## GaV2O4 (space group #141)
DFT-r2SCAN results
total magnetic moment per atom: 0.0 μB per atom

## ordered Hf0.5Zr0.5N (space group #194)
DFT-r2SCAN results
density ρ: 10.40 g cm⁻³
energy relative to competing phases: -34 meV atom⁻¹
cohesive energy: 7.38 eV atom⁻¹
electronic DOS g(EF): 0.06 per eV per atom

## ZnPtO3(01-12) surface (space group #161)
DFT-r2SCAN results
remark: may be polar
surface energy: 1.5 J/m2

## Be4Si3P2Se3 (space group #115)
DFT-r2SCAN results
bulk modulus B: 88 GPa